First-principles data

formula, symmetry, case, method, result
CdZnSeTe, Cc, "(010)-oriented surface, d_slab = 4.3 Å", HISS, calculated Eg^dir 3.341 eV
Pb4SnSe2Te3, C2/m, -, r2SCAN, a 7.791 angstrom; b-axis length 4.497 angstrom; cell length c 18.54 angstrom; mass per unit volume 7.686 g/cc; nearest-neighbor distance averaged over all atoms 3.163 angstrom; lattice parameter β (conventional cell) 98.05 deg